Simulation summary

Task: estimate the LDA result for GeSi$_{2}$Ti$_{2}$ (space group Immm, orthorhombic) (fixed Ti$_{2}$PtSi$_{2}$ cell).
Answer: density of states within about 0.2 eV of the Fermi level 0.683 states/eV per atom

Q: What does mBEEF give for TaNbMoNi (space group F-43m)?
A: The density of states within about 0.2 eV of the Fermi level is 1.059 states/eV per atom and the mean Fermi velocity is 3.324 10⁵ m/s.

Task: estimate the GGA-PBEsol result for Cu$_{2}$GaNi$_{2}$Zr (space group Imm2, orthorhombic) (-1% (001) biaxial strain).
Answer: density of states within about 0.2 eV of the Fermi level 0.706 states/eV per atom, energy relative to the unstrained cell 1.662 meV/atom and mean in-plane stress, positive in tension -2.058 GPa

Task: estimate the r²SCAN result for Al$_{3}$Ru$_{2}$ (space group I4/mmm, tetragonal) (applied [100]–[001] shear of +2.25%).
Answer: density of states within about 0.2 eV of the Fermi level 0.244 states/eV per atom, energy relative to the unstrained cell 2.718 meV/atom and shear stress 2.838 GPa